| compound | space group | theory | bandwidth-efficiency product [GHz] | quantum efficiency at 850 nm [%] |
|---|---|---|---|---|
| wurtzite CdSe | P63mc | a photodiode's simulation (drift-diffusion, with HSE06's gap and carriers and r²SCAN+rVV10's spectrum) | 0.00 | 0.00 |